Calculated properties

Q: What does HSE06 give for HfZrO4 (Pmn21)?
A: The calculated minimum vertical band gap is 4.669 eV.

Task: estimate the HSE06 result for rhombohedral CaGeTe₂ (R3̄m).
Answer: calculated minimum vertical band gap 2.088 eV

Q: What does DD-RSH-CAM give for tetragonal lanthanum arsenate (I4₁/amd)?
A: The calculated minimum vertical band gap is 8.187 eV.

Q: What does LDA give for tetragonal TlCs₄Cl₅ (I4) (-2.4% strain applied along the [100] axis)?
A: The calculated minimum vertical band gap is 4.059 eV.

Q: What does HSE06 give for orthorhombic HfSn₂SiO₈ (Cmmm) (with the lattice vectors of Sn₂GeSiO₈)?
A: The calculated minimum vertical band gap is 4.932 eV.

Task: estimate the DD-r2SCANH result for tetragonal BiLaO₂Cl₂ (P4mm).
Answer: calculated minimum vertical band gap 4.433 eV

Q: What does HSE06 give for RbScTe2 (R-3m)?
A: The calculated minimum vertical band gap is 2.281 eV.

Q: What does GW (G₀W₀@r2SCAN) give for In2GaP3 (I-4m2) (at 8 GPa)?
A: The calculated minimum vertical band gap is 2.167 eV.

Task: estimate the HSE06 result for rhombohedral AlZnAsS (R3m) (biaxial ε_∥ = +2%, (101̄0) plane).
Answer: calculated minimum vertical band gap 1.999 eV

Task: estimate the r2SCAN50 result for monoclinic Na₂K₂SiO₄ (C2/m).
Answer: calculated minimum vertical band gap 4.823 eV

Q: What does HISS+SOC give for tetragonal HgK₂SiS₄ (I4̄2m)?
A: The calculated minimum vertical band gap is 3.244 eV and the directionally averaged hole effective mass (harmonic mean) is 1.420 m_0.

Q: What does HISS give for cubic Al₂MnV (F4̄3m)?
A: The calculated minimum vertical band gap is 0.653 eV.

Task: estimate the LDA result for B6PAs3Sb2 (P3m1).
Answer: calculated minimum vertical band gap 1.252 eV

Q: What does HISS give for monoclinic GaIn₅As₂Sb₄ (C2) (biaxial ε_∥ = +1.5%, (001) plane)?
A: The calculated minimum vertical band gap is 0.344 eV, the strain energy per atom is 5.238 meV atom⁻¹ and the average in-plane stress (tensile positive) is 1.648 GPa.

Task: estimate the DD-RSH-CAM result for tetragonal SnAlCuS₄ (I4̄).
Answer: calculated minimum vertical band gap 3.110 eV

Q: What does DD-RSH-CAM give for thortveitite (scandium disilicate) (biaxial ε_∥ = +1.5%, (100) plane)?
A: The calculated minimum vertical band gap is 8.870 eV.

Task: estimate the PBEsol result for Ca2SSe (P-4m2).
Answer: calculated minimum vertical band gap 3.076 eV

Task: estimate the HSE06+D3(BJ) result for monoclinic Ga₂InTe₂Se (Cm) (biaxial ε_∥ = -3%, (001) plane).
Answer: calculated minimum vertical band gap 1.938 eV

Task: estimate the HSE06 result for K2PtH4 (I4/mmm).
Answer: calculated minimum vertical band gap 3.749 eV

Task: estimate the HSE06 result for cubic OsLaNaH₆ (F4̄3m).
Answer: calculated minimum vertical band gap 3.949 eV, directionally averaged hole effective mass (harmonic mean) 2.496 m_0, G_Hill 36.94 GPa, E_Hill 93.07 GPa, elastic stiffness coefficient c11 117.7 GPa and elastic stiffness coefficient c12 37.98 GPa

Task: estimate the PBEsol result for orthorhombic RhZnScO₄ (Imma) (biaxial ε_∥ = -0.75%, (100) plane).
Answer: calculated minimum vertical band gap 0.689 eV

Task: estimate the PBEsol result for orthorhombic ordered Mg₀.₇₅Zn₀.₂₅O (Pmm2) (at 12 GPa).
Answer: calculated minimum vertical band gap 3.179 eV

Task: estimate the GW (G₀W₀@r2SCAN) result for rhombohedral YCd₂SbO₆ (R3) (with the lattice vectors of Cd₂YBiO₆).
Answer: calculated minimum vertical band gap 3.208 eV

Q: What does HSE06 give for CdZn3S3Se (R3m) (+1.5% shear strain between [0001] and [11-20])?
A: The calculated minimum vertical band gap is 2.319 eV, the strain energy per atom is 0.362 meV atom⁻¹ and the shear stress is 0.350 GPa.